Q: What does LAK on r²SCAN geometries give for an H atom (of a hydroxyl; nearest O at 1.003 and 1.59 Å; its O has In at 2.14 Å (which has 5 O), In at 2.18 Å (6 O), In at 2.59 Å (6 O)) at interstitial H (charge -1; as a hydroxyl; nearest metals In at 2.6 Å, In at 2.6 Å, In at 2.6 Å, Ga at 2.7 Å and Zn at 2.9 Å) in a-In–Ga–Zn–O with cation ratio In:Ga:Zn = 5:1:6 (remark: such values missed their lab check, which had only other elements; a learned potential made the glass; it may ionize in a larger cell; metals trap two of the electrons, and in HSE06 such forms are almost never as stable as charge +1; includes a lasting rearrangement of the glass)?
A: The C_Q(²H) is 0.179 MHz and the η_Q is 0.06.

Task: estimate the HSE06 on r²SCAN geometries result for an H atom (of a hydroxyl; nearest O at 0.987 and 1.75 Å; its O has Zn at 1.99 Å (which has 4 O), Zn at 2.00 Å (4 O), Zn at 2.15 Å (4 O)) at interstitial H (charge +1; as a hydroxyl; nearest metals Zn at 2.3 Å, Zn at 2.5 Å, Zn at 2.5 Å, In at 2.6 Å and Zn at 2.7 Å) in amorphous In-Zn mixed oxide with a molar In-to-Zn ratio of 1:2 (remark: such values missed their lab check, which had only other elements; a learned potential made the glass).
Answer: C_Q(²H) 0.226 MHz and η_Q 0.04

Task: estimate the HSE06 on r²SCAN geometries result for an H atom (of a hydroxyl; nearest O at 0.980 and 1.73 Å; its O has Ga at 2.10 Å (which has 6 O), In at 2.13 Å (6 O), In at 2.33 Å (5 O)) at interstitial H (charge +1; as a hydroxyl; nearest metals Ga at 2.3 Å, In at 2.4 Å, Ga at 2.5 Å, In at 2.7 Å and Ga at 2.8 Å) in amorphous In-Ga mixed oxide with a molar In-to-Ga ratio of 1:5 (remark: such values missed their lab check, which had only other elements; a learned potential made the glass).
Answer: C_Q(²H) 0.238 MHz and η_Q 0.12

Task: estimate the LAK on r²SCAN geometries result for an H atom (of a hydroxyl; nearest O at 0.964 and 2.33 Å; its O has Ga at 1.87 Å (which has 5 O), Ga at 1.98 Å (5 O)) at interstitial H (charge +1; as a hydroxyl; nearest metals Ga at 2.5 Å, Ga at 2.5 Å, Ga at 2.8 Å, Ga at 2.8 Å and In at 3.0 Å) in amorphous In-Ga-Zn oxide (In:Ga:Zn = 1:4:1) (remark: such values missed their lab check, which had only other elements; a learned potential made the glass).
Answer: C_Q(²H) 0.305 MHz and η_Q 0.04

Task: estimate the LAK on r²SCAN geometries result for an H atom (of a hydroxyl; nearest O at 0.974 and 1.72 Å; its O has In at 2.09 Å (which has 4 O), In at 2.35 Å (7 O), In at 2.53 Å (6 O)) at interstitial H (charge -1; as a hydroxyl; nearest metals Ga at 2.3 Å, In at 2.4 Å, In at 2.5 Å, In at 2.7 Å and In at 2.8 Å) in amorphous In-Ga mixed oxide with a molar In-to-Ga ratio of 2:1 (remark: such values missed their lab check, which had only other elements; a learned potential made the glass; it may ionize in a larger cell; metals trap two of the electrons, and in HSE06 such forms are almost never as stable as charge +1).
Answer: C_Q(²H) 0.254 MHz and η_Q 0.06

Q: What does LAK on r²SCAN geometries give for an H atom (neighbours Zn at 1.57 Å (which has 3 O), Ga at 1.84 Å (4 O); nearest O at 2.32 and 2.50 Å) at an O vacancy holding one H (charge -1; as H on metal; the missing O was bonded to 1 Ga and 3 Zn; nearest metals Zn at 1.7 Å, Ga at 1.7 Å, Zn at 1.8 Å, Zn at 2.1 Å and Zn at 3.7 Å) in amorphous Ga-Zn oxide (Ga:Zn = 1:1) (remark: such values missed their lab check, which had only other elements; a learned potential made the glass; it may ionize in a larger cell; metals trap two of the electrons)?
A: The C_Q(²H) is 0.069 MHz and the η_Q is 0.29.

Task: estimate the LAK on r²SCAN geometries result for an H atom (neighbours Zn at 1.64 Å (which has 3 O), Ga at 1.86 Å (4 O); nearest O at 2.41 and 2.54 Å) at interstitial H (charge -1; as H on metal; nearest metals Zn at 1.6 Å, Ga at 1.9 Å, Ga at 3.0 Å, Ga at 3.1 Å and Ga at 3.2 Å) in amorphous In-Ga-Zn oxide (In:Ga:Zn = 1:2:1) (remark: such values missed their lab check, which had only other elements; a learned potential made the glass; usually not the lowest form at this charge).
Answer: C_Q(²H) 0.063 MHz and η_Q 0.32

Q: What does r²SCAN give for an H atom (of a hydroxyl; nearest O at 0.979 and 2.63 Å; its O has Ga at 1.90 Å (which has 4 O), Zn at 2.20 Å (4 O), In at 2.34 Å (6 O); H at 1.88 Å) at two interstitial H from a split H2 (charge 0; as one H on metal and a hydroxyl; the metals nearest to either H are Zn at 1.6 Å, Zn at 1.9 Å, Ga at 2.3 Å, Zn at 2.5 Å and In at 2.7 Å) in amorphous In-Ga-Zn oxide (In:Ga:Zn = 3:1:2) (remark: such values missed their lab check, which had only other elements; a learned potential made the glass; includes a lasting rearrangement of the glass)?
A: The C_Q(²H) is 0.260 MHz and the η_Q is 0.03.

Task: estimate the r²SCAN result for an H atom (of a hydroxyl; nearest O at 0.969 and 2.39 Å; its O has In at 2.10 Å (which has 5 O), In at 2.23 Å (6 O)) at interstitial H (charge -1; as a hydroxyl; nearest metals In at 2.5 Å, In at 2.6 Å, In at 2.6 Å, Ga at 2.7 Å and Zn at 3.0 Å) in amorphous In-Ga-Zn oxide (In:Ga:Zn = 5:1:3) (remark: such values missed their lab check, which had only other elements; a learned potential made the glass; it may ionize in a larger cell; metals trap two of the electrons, and in HSE06 such forms are almost never as stable as charge +1).
Answer: C_Q(²H) 0.292 MHz and η_Q 0.01

Task: estimate the LAK on r²SCAN geometries result for an H atom (of a hydroxyl; nearest O at 0.973 and 2.64 Å; its O has In at 2.20 Å (which has 6 O), In at 2.26 Å (3 O), In at 2.44 Å (6 O)) at interstitial H (charge -1; as a hydroxyl; nearest metals In at 2.6 Å, In at 2.7 Å, In at 2.8 Å, In at 3.5 Å and In at 3.6 Å) in am-In2O3 (remark: such values missed their lab check, which had only other elements; a learned potential made the glass; the structure isn't a minimum in HSE06; it may ionize in a larger cell; metals trap two of the electrons, and in HSE06 such forms are almost never as stable as charge +1; includes a lasting rearrangement of the glass).
Answer: C_Q(²H) 0.284 MHz and η_Q 0.03

Task: estimate the HSE06 on r²SCAN geometries result for an H atom (neighbours In at 1.73 Å (which has 5 O), Zn at 1.82 Å (3 O), In at 2.11 Å (6 O); nearest O at 2.25 and 2.39 Å) at interstitial H (charge -1; as H on metal; nearest metals In at 1.7 Å, Zn at 1.8 Å, In at 2.1 Å, In at 3.3 Å and In at 3.4 Å) in amorphous In-Zn oxide (In:Zn = 2:1) (remark: such values missed their lab check, which had only other elements; a learned potential made the glass; usually not the lowest form at this charge).
Answer: C_Q(²H) 0.063 MHz and η_Q 0.79

Task: estimate the r²SCAN result for an H atom (neighbours Zn at 1.69 Å (which has 3 O), Zn at 1.76 Å (3 O); nearest O at 2.71 and 2.80 Å) at an O vacancy holding two H (charge +2; as one H on metal and a hydroxyl; the missing O was bonded to 2 In and 2 Zn; nearest metals Zn at 1.9 Å, Zn at 1.9 Å, In at 2.6 Å, In at 2.9 Å and Zn at 3.3 Å) in amorphous In-Zn mixed oxide with a molar In-to-Zn ratio of 1:5 (remark: such values missed their lab check, which had only other elements; a learned potential made the glass).
Answer: C_Q(²H) 0.054 MHz and η_Q 0.22

Q: What does HSE06 on r²SCAN geometries give for an H atom (neighbours Zn at 1.69 Å (which has 3 O), Zn at 1.81 Å (4 O); nearest O at 2.52 and 2.56 Å) at an O vacancy holding two H (charge 0; as two H on metals; the missing O was bonded to 1 In and 3 Zn; nearest metals In at 2.0 Å, Zn at 2.1 Å, Zn at 2.1 Å, Zn at 2.3 Å and In at 3.3 Å) in amorphous In-Zn mixed oxide with a molar In-to-Zn ratio of 1:3 (remark: such values missed their lab check, which had only other elements; a learned potential made the glass; the sign means little, as η is near 1)?
A: The C_Q(²H) is -0.031 MHz and the η_Q is 0.97.

Q: What does HSE06 on r²SCAN geometries give for an H atom (of a hydroxyl; nearest O at 1.017 and 1.53 Å; its O has In at 2.08 Å (which has 3 O), In at 2.21 Å (6 O), In at 2.43 Å (5 O)) at interstitial H (charge -1; as a hydroxyl; nearest metals In at 2.6 Å, In at 2.6 Å, In at 2.7 Å, In at 2.8 Å and In at 3.1 Å) in a-In–Ga–Zn–O with cation ratio In:Ga:Zn = 10:1:1 (remark: such values missed their lab check, which had only other elements; a learned potential made the glass; it may ionize in a larger cell; metals trap two of the electrons, and in HSE06 such forms are almost never as stable as charge +1)?
A: The C_Q(²H) is 0.155 MHz and the η_Q is 0.07.

Task: estimate the r²SCAN result for an H atom (neighbours In at 1.81 Å (which has 4 O), In at 2.23 Å (5 O); nearest O at 2.47 and 2.49 Å) at interstitial H (charge -1; as H on metal; nearest metals In at 1.8 Å, In at 2.2 Å, In at 2.5 Å, Ga at 3.0 Å and Ga at 3.2 Å) in amorphous In-Ga mixed oxide with a molar In-to-Ga ratio of 1:1 (remark: such values missed their lab check, which had only other elements; a learned potential made the glass; usually not the lowest form at this charge).
Answer: C_Q(²H) 0.041 MHz and η_Q 0.36

Q: What does r²SCAN give for an H atom (neighbours Zn at 1.65 Å (which has 4 O), Zn at 1.70 Å (3 O); nearest O at 2.32 and 2.54 Å) at interstitial H (charge -1; as H on metal; nearest metals Zn at 1.7 Å, Zn at 1.7 Å, Ga at 2.9 Å, Zn at 3.1 Å and Ga at 3.4 Å) in a-In–Ga–Zn–O with cation ratio In:Ga:Zn = 1:3:6 (remark: such values missed their lab check, which had only other elements; a learned potential made the glass; usually not the lowest form at this charge; the sign means little, as η is near 1)?
A: The C_Q(²H) is 0.042 MHz and the η_Q is 0.97.

Q: What does LAK on r²SCAN geometries give for an H atom (of a hydroxyl; nearest O at 0.988 and 1.89 Å; its O has Ga at 1.88 Å (which has 4 O), In at 2.15 Å (6 O)) at interstitial H (charge +1; as a hydroxyl; nearest metals Ga at 2.4 Å, In at 2.5 Å, Ga at 2.5 Å, Ga at 2.8 Å and Ga at 3.0 Å) in a-In–Ga–Zn–O with cation ratio In:Ga:Zn = 2:3:1 (remark: such values missed their lab check, which had only other elements; a learned potential made the glass; includes a lasting rearrangement of the glass)?
A: The C_Q(²H) is 0.222 MHz and the η_Q is 0.06.

Q: What does LAK on r²SCAN geometries give for an H atom (of a hydroxyl; nearest O at 0.979 and 2.13 Å; its O has In at 2.16 Å (which has 6 O), In at 2.30 Å (5 O), In at 2.37 Å (6 O)) at interstitial H (charge +1; as a hydroxyl; nearest metals In at 2.5 Å, In at 2.5 Å, In at 2.6 Å, In at 3.1 Å and Ga at 3.3 Å) in a-In–Ga–Zn–O with cation ratio In:Ga:Zn = 3:2:1 (remark: such values missed their lab check, which had only other elements; a learned potential made the glass)?
A: The C_Q(²H) is 0.255 MHz and the η_Q is 0.06.

Task: estimate the LAK on r²SCAN geometries result for an H atom (neighbours Ga at 1.56 Å (which has 3 O); nearest O at 2.35 and 2.59 Å) at interstitial H (charge -1; as H on metal; nearest metals Ga at 1.6 Å, Ga at 2.6 Å, Ga at 2.7 Å, Ga at 2.8 Å and Zn at 2.9 Å) in amorphous Ga-Zn mixed oxide with a molar Ga-to-Zn ratio of 5:1 (remark: such values missed their lab check, which had only other elements; a learned potential made the glass; usually not the lowest form at this charge).
Answer: C_Q(²H) 0.074 MHz and η_Q 0.06

Task: estimate the HSE06 on r²SCAN geometries result for an H atom (of a hydroxyl; nearest O at 0.987 and 1.69 Å; its O has Ga at 1.89 Å (which has 5 O), Ga at 1.99 Å (4 O)) at interstitial H (charge -1; as a hydroxyl; nearest metals Ga at 2.4 Å, Ga at 2.5 Å, Ga at 2.7 Å, Ga at 2.7 Å and Ga at 2.8 Å) in am-Ga2O3 (remark: such values missed their lab check, which had only other elements; a learned potential made the glass; metals trap two of the electrons).
Answer: C_Q(²H) 0.223 MHz and η_Q 0.08

Q: What does r²SCAN give for an H atom (of a hydroxyl; nearest O at 0.973 and 2.40 Å; its O has In at 2.16 Å (which has 6 O), In at 2.24 Å (4 O)) at interstitial H (charge -1; as a hydroxyl; nearest metals In at 2.5 Å, Ga at 2.7 Å, In at 2.8 Å, In at 2.8 Å and In at 3.1 Å) in amorphous In-Ga oxide (In:Ga = 3:1) (remark: such values missed their lab check, which had only other elements; a learned potential made the glass; metals trap two of the electrons, and in HSE06 such forms are almost never as stable as charge +1)?
A: The C_Q(²H) is 0.278 MHz and the η_Q is 0.03.

Task: estimate the LAK on r²SCAN geometries result for an H atom (neighbours In at 1.88 Å (which has 5 O), In at 2.20 Å (5 O); nearest O at 2.76 and 2.79 Å) at an O vacancy holding one H (charge -1; as H on metal; the missing O was bonded to 2 In, 1 Ga and 1 Zn; nearest metals In at 2.0 Å, In at 2.2 Å, Zn at 2.5 Å, Ga at 3.0 Å and Zn at 3.1 Å) in a-In–Ga–Zn–O with cation ratio In:Ga:Zn = 2:1:3 (remark: such values missed their lab check, which had only other elements; a learned potential made the glass; metals trap two of the electrons, and in HSE06 such forms are almost never as stable as charge +1).
Answer: C_Q(²H) 0.048 MHz and η_Q 0.07

Q: What does LAK on r²SCAN geometries give for an H atom (neighbours In at 1.89 Å (which has 4 O), In at 2.07 Å (6 O); nearest O at 2.52 and 2.53 Å) at an O vacancy holding two H (charge 0; as two H on metals; the missing O was bonded to 2 In and 2 Zn; nearest metals Zn at 2.0 Å, In at 2.1 Å, Zn at 2.5 Å, In at 2.7 Å and In at 3.4 Å) in amorphous In-Zn mixed oxide with a molar In-to-Zn ratio of 1:1 (remark: such values missed their lab check, which had only other elements; a learned potential made the glass; the structure isn't a minimum in HSE06)?
A: The C_Q(²H) is 0.038 MHz and the η_Q is 0.88.

Task: estimate the r²SCAN result for an H atom (neighbours Zn at 1.72 Å (which has 3 O), Zn at 1.73 Å (3 O); nearest O at 2.65 and 2.85 Å) at interstitial H (charge -1; as H on metal; nearest metals Zn at 1.7 Å, Zn at 1.7 Å, Ga at 2.5 Å, Ga at 3.1 Å and Ga at 3.3 Å) in amorphous Ga-Zn oxide (Ga:Zn = 2:1) (remark: such values missed their lab check, which had only other elements; a learned potential made the glass; usually not the lowest form at this charge; includes a lasting rearrangement of the glass).
Answer: C_Q(²H) 0.050 MHz and η_Q 0.59

Q: What does LAK on r²SCAN geometries give for an H atom (neighbours Ga at 1.66 Å (which has 4 O), In at 2.03 Å (4 O), In at 2.37 Å (5 O); nearest O at 2.18 and 2.44 Å) at an O vacancy with one H 2.8 Å away (charge -1; as H on metal; the missing O was bonded to 3 In and 1 Ga; the metals nearest to the vacant site are Ga at 1.4 Å, In at 2.0 Å, In at 2.5 Å, In at 3.6 Å and Ga at 3.9 Å) in a-In–Ga–Zn–O with cation ratio In:Ga:Zn = 3:1:1 (remark: such values missed their lab check, which had only other elements; a learned potential made the glass; metals trap two of the electrons, and in HSE06 such forms are almost never as stable as charge +1)?
A: The C_Q(²H) is 0.043 MHz and the η_Q is 0.52.

Q: What does HSE06 on r²SCAN geometries give for an H atom (of a hydroxyl; nearest O at 0.969 and 2.34 Å; its O has Zn at 1.99 Å (which has 4 O), Ga at 2.05 Å (6 O), Zn at 2.08 Å (5 O)) at interstitial H (charge +1; as a hydroxyl; nearest metals Zn at 2.3 Å, Ga at 2.5 Å, Zn at 2.5 Å, In at 2.7 Å and Ga at 2.9 Å) in a-In–Ga–Zn–O with cation ratio In:Ga:Zn = 2:1:2 (remark: such values missed their lab check, which had only other elements; a learned potential made the glass)?
A: The C_Q(²H) is 0.291 MHz and the η_Q is 0.06.

Q: What does HSE06 on r²SCAN geometries give for an H atom (neighbours Ga at 1.52 Å (which has 3 O), Zn at 2.08 Å (4 O); nearest O at 2.22 and 2.39 Å) at an O vacancy with one H 3.7 Å away (charge -1; as H on metal; the missing O was bonded to 2 Ga and 1 Zn; the metals nearest to the vacant site are Zn at 1.4 Å, In at 1.9 Å, Zn at 2.3 Å, Ga at 3.0 Å and Zn at 3.3 Å) in a-In–Ga–Zn–O with cation ratio In:Ga:Zn = 1:1:2 (remark: such values missed their lab check, which had only other elements; a learned potential made the glass; metals trap two of the electrons, and in HSE06 such forms are almost never as stable as charge +1)?
A: The C_Q(²H) is 0.088 MHz and the η_Q is 0.21.

Task: estimate the HSE06 on r²SCAN geometries result for an H atom (neighbours Ga at 1.62 Å (which has 3 O), In at 2.11 Å (5 O), In at 2.44 Å (5 O); nearest O at 2.58 and 2.73 Å) at an O vacancy holding one H (charge +1; as H on metal; the missing O was bonded to 2 In and 1 Ga; nearest metals Ga at 1.7 Å, In at 2.1 Å, In at 2.3 Å, Ga at 3.4 Å and Ga at 3.5 Å) in amorphous In-Ga mixed oxide with a molar In-to-Ga ratio of 1:2 (remark: such values missed their lab check, which had only other elements; a learned potential made the glass).
Answer: C_Q(²H) 0.077 MHz and η_Q 0.31

Task: estimate the r²SCAN result for an H atom (neighbours Ga at 1.62 Å (which has 3 O), Zn at 1.97 Å (3 O); nearest O at 2.73 and 2.78 Å) at an O vacancy holding two H (charge 0; as two H on metals; the missing O was bonded to 1 Ga and 3 Zn; nearest metals Ga at 1.8 Å, Zn at 2.1 Å, Zn at 2.2 Å, Zn at 3.1 Å and Zn at 3.2 Å) in amorphous Ga-Zn mixed oxide with a molar Ga-to-Zn ratio of 1:2 (remark: such values missed their lab check, which had only other elements; a learned potential made the glass; includes a lasting rearrangement of the glass).
Answer: C_Q(²H) 0.069 MHz and η_Q 0.18

Q: What does HSE06 on r²SCAN geometries give for an H atom (neighbours In at 1.81 Å (which has 4 O), In at 2.09 Å (5 O); nearest O at 2.42 and 2.65 Å) at an O vacancy holding two H (charge +2; as one H on metal and a hydroxyl; the missing O was bonded to 3 In; nearest metals In at 1.9 Å, In at 2.2 Å, In at 2.7 Å, In at 3.1 Å and In at 3.3 Å) in amorphous In-Zn oxide (In:Zn = 5:1) (remark: such values missed their lab check, which had only other elements; a learned potential made the glass)?
A: The C_Q(²H) is 0.050 MHz and the η_Q is 0.28.

Q: What does LAK on r²SCAN geometries give for an H atom (neighbours Zn at 1.69 Å (which has 4 O), In at 1.80 Å (5 O); nearest O at 2.62 and 2.81 Å) at interstitial H (charge -1; as H on metal; nearest metals Zn at 1.7 Å, In at 1.8 Å, Ga at 2.8 Å, In at 3.3 Å and In at 3.4 Å) in amorphous In-Ga-Zn oxide (In:Ga:Zn = 4:1:1) (remark: such values missed their lab check, which had only other elements; a learned potential made the glass; usually not the lowest form at this charge)?
A: The C_Q(²H) is 0.067 MHz and the η_Q is 0.38.